Formula, Space group, Case, Functional, Remark, Result
rhombohedral UV(BO3)2, "R-3, No. 148", "temperature: 300, grain: 50", Boltzmann equation in the hybrid HSE06, -, "average phonon broadening relative to mode frequency at 300 K from the BTE with the HSE06 hybrid functional 1.83 %; fractional contribution of the wave-like channel to κph at T = 300 K (BTE, HSE06 force constants) 3.37 %"
tetragonal CuBeO2 (copper beryllium oxide), "P4_2/mmc, No. 131", temperature: 300, Boltzmann equation in the hybrid HSE06, -, "average phonon broadening relative to mode frequency at 300 K from the BTE with the HSE06 hybrid functional 0.46 %; fractional contribution of the wave-like channel to κph at T = 300 K (BTE, HSE06 force constants) 0.49 %"
orthorhombic TlGaAl2S5 (thallium gallium aluminum sulfide), "Pna2_1, No. 33", temperature: 300, Boltzmann equation in the hybrid HSE06, -, average phonon broadening relative to mode frequency at 300 K from the BTE with the HSE06 hybrid functional 8.40 %
rhombohedral GdCuO2 (gadolinium copper oxide), "R-3m, No. 166", temperature: 300, Boltzmann equation in the hybrid HSE06, -, "average phonon broadening relative to mode frequency at 300 K from the BTE with the HSE06 hybrid functional 2.09 %; fractional contribution of the wave-like channel to κph at T = 300 K (BTE, HSE06 force constants) 0.54 %"
triclinic Cs2TiSnMo2O8(AsO4)2, "P-1, No. 2", temperature: 300, Boltzmann equation in the hybrid HSE06, -, average phonon broadening relative to mode frequency at 300 K from the BTE with the HSE06 hybrid functional 15.29 %
cubic nickel oxide, "Fm-3m, No. 225", "temperature: 300, grain: 20", Boltzmann equation in the hybrid HSE06, -, "average phonon broadening relative to mode frequency at 300 K from the BTE with the HSE06 hybrid functional 1.52 %; fractional contribution of the wave-like channel to κph at T = 300 K (BTE, HSE06 force constants) 0.36 %"
cubic MgCoCr4O8 (magnesium cobalt chromium oxide), "F-43m, No. 216", temperature: 300, Boltzmann equation in the hybrid HSE06, -, "average phonon broadening relative to mode frequency at 300 K from the BTE with the HSE06 hybrid functional 0.40 %; fractional contribution of the wave-like channel to κph at T = 300 K (BTE, HSE06 force constants) 1.00 %"
cubic gadolinium pyrogermanate, -, temperature: 300, Boltzmann equation in the hybrid HSE06, -, "average phonon broadening relative to mode frequency at 300 K from the BTE with the HSE06 hybrid functional 2.45 %; fractional contribution of the wave-like channel to κph at T = 300 K (BTE, HSE06 force constants) 10.09 %"
cubic Be4B6O12S, "I-43m, No. 217", temperature: 300, Boltzmann equation in the hybrid HSE06, -, average phonon broadening relative to mode frequency at 300 K from the BTE with the HSE06 hybrid functional 0.24 %
hexagonal thallium(I) arsenate, "P6_3, No. 173", temperature: 300, Boltzmann equation in the hybrid HSE06, relaxed again to a volume 10% larger than its try's, average phonon broadening relative to mode frequency at 300 K from the BTE with the HSE06 hybrid functional 8.87 %
monoclinic AgBi3O6 (silver bismuth oxide), "P2_1/c, No. 14", temperature: 300, Boltzmann equation in the hybrid HSE06, -, average phonon broadening relative to mode frequency at 300 K from the BTE with the HSE06 hybrid functional 13.83 %
pyrochlore Lu2V2O7, Fd-3m, temperature: 300, Boltzmann equation in the hybrid HSE06, -, average phonon broadening relative to mode frequency at 300 K from the BTE with the HSE06 hybrid functional 17.12 %
Ni(ClO3)2, P21/c, temperature: 300, Boltzmann equation in the hybrid HSE06, -, "average phonon broadening relative to mode frequency at 300 K from the BTE with the HSE06 hybrid functional 3.68 %; fractional contribution of the wave-like channel to κph at T = 300 K (BTE, HSE06 force constants) 14.22 %"